Computed values

Compound & Symmetry & System & Method & Remark & Result \\
\hline
substitutional defect Br_Te in an unsupported 2H-MoTe2 sheet one monolayer thick & - & - & DFT-HSE06 & such sites, shapes and spins missed their lab check & q_Bader(Br), charge state -1 -0.52 e \\
zinc-blende GeSi & F-43m & Br on Ge's site & DFT-r2SCAN & - & Q_Bader(Br), q = +2 -0.53 e; Q_Bader(Br), q = +1 -0.50 e; Q_Bader(Br), q = 0 -0.53 e \\
diamond cubic Si & Fd-3m & substitutional Br dopant (Br_Si) & DFT-r2SCAN & may be far off, from a poor partition & Q_Bader(Br), q = +2 -0.52 e; Q_Bader(Br), q = +1 -0.51 e; Q_Bader(Br), q = 0 -0.55 e \\
quartz (SiO2) & P3221 & Br on the O site (Br_O) & DFT-r2SCAN & - & Q_Bader(Br), q = +1 -0.71 e; Q_Bader(Br), q = 0 -0.71 e; Q_Bader(Br), q = -1 -0.72 e \\